First-principles data

Task: estimate the HSE06 on r2SCAN geometries result for an O atom (bonded to 3 Ga; 3.14 Å from the defect) at an O vacancy holding one H (charge -1; as H on metal; the missing O was bonded to 1 In and 2 Ga; nearest metals Ga at 1.7 Å, In at 1.9 Å, Ga at 2.1 Å, Ga at 3.1 Å and Ga at 3.6 Å) in non-crystalline In-Ga oxide of metal composition In:Ga = 1:5 (remark: such values missed their lab check; a learned potential made the glass; metals trap two of the electrons, and in HSE06 such forms are almost never as stable as charge +1).
Answer: oxygen-17 quadrupolar coupling C_Q 5.61 MHz

Task: estimate the LAK on r2SCAN geometries result for an O atom (bonded to 2 In and 2 Zn; 1.94 Å from the defect) at interstitial H (charge +1; as a hydroxyl; nearest metals Zn at 2.5 Å, Zn at 2.5 Å, Zn at 2.5 Å, In at 2.7 Å and In at 2.8 Å) in amorphous In-Zn oxide (In:Zn = 1:1) (remark: such values missed their lab check; a learned potential made the glass; includes a lasting rearrangement of the glass).
Answer: oxygen-17 quadrupolar coupling C_Q 1.31 MHz

Q: What does DFT (r2SCAN) give for an O atom (bonded to 3 Ga and 1 Zn at 1.82 to 2.14 Å) in amorphous 1:4:1 indium-gallium-zinc oxide (quenched structure 5, no defects) (remark: such values missed their lab check; a learned potential made the glass)?
A: The oxygen-17 quadrupolar coupling C_Q is -3.15 MHz and the EFG tensor asymmetry is 0.56.

Q: What does HSE06 on r2SCAN geometries give for an O atom (bonded to 2 In, 1 Ga and 1 Zn at 1.88 to 2.25 Å) in amorphous InGaZnO₄ generated with a cooling rate of 3 K/ps (quenched structure 6, no defects) (remark: such values missed their lab check; a learned potential made the glass)?
A: The oxygen-17 quadrupolar coupling C_Q is -2.56 MHz.

Q: What does DFT (r2SCAN) give for an O atom (bonded to 2 In and 2 Ga; to 2 In and 1 Ga without the defect; 3.42 Å from the defect) at an O vacancy holding two H (charge 0; as two H on metals; the missing O was bonded to 3 Ga; nearest metals Ga at 1.6 Å, Ga at 2.1 Å, Ga at 2.4 Å, In at 3.3 Å and Ga at 3.4 Å) in non-crystalline In-Ga oxide of metal composition In:Ga = 1:1 (remark: such values missed their lab check; a learned potential made the glass; includes a lasting rearrangement of the glass)?
A: The oxygen-17 quadrupolar coupling C_Q is 3.26 MHz and the EFG tensor asymmetry is 0.69.

Task: estimate the DFT (r2SCAN) result for an O atom (bonded to 1 In and 2 Zn; to 1 In and 3 Zn without the defect; 3.26 Å from the defect) at interstitial H (charge -1; as a hydroxyl; nearest metals Zn at 2.3 Å, Zn at 2.4 Å, Zn at 2.5 Å, Zn at 2.5 Å and Zn at 2.5 Å) in non-crystalline In-Zn oxide of metal composition In:Zn = 1:3 (remark: such values missed their lab check; a learned potential made the glass; it may ionize in a larger cell; metals trap two of the electrons, and in HSE06 such forms are almost never as stable as charge +1).
Answer: oxygen-17 quadrupolar coupling C_Q 4.43 MHz and EFG tensor asymmetry 0.51

Task: estimate the LAK on r2SCAN geometries result for an O atom (bonded to 2 Ga and 1 Zn; 3.06 Å from the defect) at interstitial H (charge -1; as H on metal; nearest metals Zn at 1.6 Å, Zn at 1.7 Å, Zn at 2.9 Å, Zn at 3.1 Å and Ga at 3.2 Å) in non-crystalline Ga-Zn oxide of metal composition Ga:Zn = 1:2 (remark: such values missed their lab check; a learned potential made the glass; usually not the lowest form at this charge).
Answer: oxygen-17 quadrupolar coupling C_Q 3.70 MHz

Task: estimate the LAK on r2SCAN geometries result for an O atom (bonded to 1 In, 2 Ga and 1 Zn; 3.26 Å from the defect) at an O vacancy holding one H (charge +1; as H on metal; the missing O was bonded to 2 In, 1 Ga and 1 Zn; nearest metals In at 2.0 Å, Zn at 2.1 Å, In at 2.4 Å, Ga at 3.0 Å and Ga at 3.3 Å) in amorphous 1:3:2 indium-gallium-zinc oxide (remark: such values missed their lab check; a learned potential made the glass; the sign means little, as η is near 1).
Answer: oxygen-17 quadrupolar coupling C_Q -2.39 MHz